* Hf5TiPdSb [Pmm2]: DFT-PBEsol formation energy -0.32 eV per atom